compound; symmetry; system; functional; remark; result; expt.
elemental silicon; -; Zr interstitial, spin state with total moment 2 μB for defect charge +2 and 3 μB for defect charge +1; HSE06 hybrid DFT; the spin is unsure; "double donor level (+2/+1) above Ev 0.27 eV; double donor level (+2/+1) below Ec 0.87 eV"; Si (Fd-3m): defect level above the valence band 0.32 eV (for Zr, double donor, interstitial, activation energy)
Zr4Al3; No. 191; off-center C on the Al site; r2SCAN meta-GGA; not checked against measurements; "defect formation energy relative to the lowest-energy C site at the Zr-rich limit where a native defect becomes spontaneous 0.70 eV; defect formation energy relative to the lowest-energy C site at the Al-rich limit where a native defect becomes spontaneous 2.48 eV; E_f − E_f,min for C sites at mid-range chemical potentials 1.59 eV"; -
clean amorphous InGaZnO4 surface; -; "S atom (in C2H5S; bonded to C, and to 2 Zn of the surface) of reacted EtSH (split into C2H5S (on Zn) and H (on O)), surface coverage 0.86 nm⁻²"; r2SCAN ΔSCF on r2SCAN+rVV10 geometries; "its lab check passed, but had no case like this; one small patch, and a learned potential made the glass; other products may be lower"; S 2p3/2 XPS peak position on a binding-energy scale zeroed at the adsorbate-free surface's vacuum level and calibrated with one measured line 168.16 eV; -
gaseous In(NHMe); -; name: (methylamido)indium; ωB97M-V//ωB97X-D3(BJ); more diffuse functions might bind the anion more; "indium 5p content of the orbital containing the added electron in the relaxed negative ion 98 %; r_rms of the extra electron's orbital in the relaxed anion 3.1 Å"; -
indium(III) phosphide; -; Se on the P site; HSE06 hybrid DFT; this method missed its lab check; "q_max (stable charge states) 1 e; lowest stable charge state 0.00 e"; -
gaseous InH(NMe2)⁻; -; singlet, anion of: (dimethylamido)hydridoindium; ωB97X-D3(BJ); -; "centre-to-ligand In–H distance 1.893 Å; r(In-N) 2.150 Å; hydrogen–indium–nitrogen angle 92 °"; -
gas-phase insertion reaction of SiH2 with WCl5 giving W(SiH2Cl)Cl4; -; -; r2SCAN-D4//ωB97X-D3(BJ); "the same calculation in ωB97M-V missed its lab check on transition metals' reaction enthalpies; strong spin-orbit coupling is left out; the bond is only partly broken in the product"; molar reaction enthalpy ΔrH at T = 298 K -258.5 kJ mol⁻¹; -
gaseous SiEtCl; -; name: chloro(ethyl)silicon; ωB97M-V without VV10//ωB97X-D3(BJ); not checked against measurements; isotropic static electronic polarizability 10.7 Å3; -
Ti(NH2)I3* + H* → Ti(NH2)I2* + HI* on TiN(100) (N/Ti termination); -; -; RPBE//rev-vdW-DF2; only an estimate, as no saddle converged; energy barrier measured from the isolated adsorbed reactants 1.78 eV; -
macedonite (lead titanium oxide); -; Si on the Pb site; r2SCAN meta-GGA; -; number of unpaired electrons in the +2 charge state 0.0; -
ZrO2 in the polar orthorhombic Pca2_1 structure with Y replacing 12.5% and Ti replacing 6.25% of the cations, charge-balanced by vacancies on 3.12% of the O sites; -; zero stress, single Zr26Y4Ti2O62 SQS, single domain, axis 1 ∥ long axis, axis 3 ∥ P (fluorite reference); r2SCAN meta-GGA; "not checked against measurements; the polar phase is strongly distorted"; "stiffness matrix element C44 69 GPa; stiffness matrix element C55 60 GPa; stiffness matrix element C66 80 GPa"; -
fluorinated (111) surface of cubic bixbyite In2O3, 3.4 F atoms/nm²; -; reaction In* + 3 F* + 3 SiBr4(g) → In vacancy + InBr3(g) + 3 SiFBr3(g) at a top In atom (originally bonded to 3 O and 3 F), simulation cell with a 1.78 nm² cross-section parallel to the surface; rev-vdW-DF2//r2SCAN+rVV10; r2SCAN+rVV10 missed its lab check on which materials etch; overall ΔE per removed atom 1.70 eV; -